Compound; Space group; Functional; Result
Hf2CSb; R-3m; r²SCAN; "average Bader charge of Hf 1.69 e; average Bader charge of C -2.30 e; average Bader charge of Sb -1.09 e"
LaRh2Al5; Immm; r²SCAN; "average Bader charge of La 1.51 e; average Bader charge of Rh -4.01 e; average Bader charge of Al 1.30 e"
Pt3Ge2; Pnma; r²SCAN; "average Bader charge of Pt -0.47 e; average Bader charge of Ge 0.71 e"
IrZn7; Fm-3m; r²SCAN; "average Bader charge of Ir -1.04 e; average Bader charge of Zn 0.15 e"
Cs2RbInO3; C2/m; r2SCAN+rVV10; "average Bader charge of Cs 0.80 e; average Bader charge of Rb 0.81 e; average Bader charge of In 1.66 e; average Bader charge of O -1.36 e"
Mg3In8; C2/m; r²SCAN; "average Bader charge of Mg 1.41 e; average Bader charge of In -0.53 e"
LaYAuSi3; Fmmm; r²SCAN; "average Bader charge of La 1.51 e; average Bader charge of Y 1.69 e; average Bader charge of Au -1.59 e; average Bader charge of Si -0.53 e"
ScTi3Mn8; Cm; r²SCAN; "average Bader charge of Sc 1.45 e; average Bader charge of Ti 1.12 e; average Bader charge of Mn -0.60 e"
Y2ScSi2; P4/mbm; r²SCAN; "average Bader charge of Y 1.48 e; average Bader charge of Sc 0.88 e; average Bader charge of Si -1.92 e"
Ca4LaY3Se8; R-3m; r2SCAN+rVV10; "average Bader charge of Ca 1.43 e; average Bader charge of La 1.56 e; average Bader charge of Y 1.76 e; average Bader charge of Se -1.57 e"
RbTlTcCl6; P-31c; r2SCAN+rVV10; "average Bader charge of Rb 0.89 e; average Bader charge of Tl 0.79 e; average Bader charge of Tc 1.73 e; average Bader charge of Cl -0.57 e"
stannite Cu2CoGeSe4; -; r²SCAN; "average Bader charge of Cu 0.43 e; average Bader charge of Co 0.77 e; average Bader charge of Ge 0.94 e; average Bader charge of Se -0.64 e"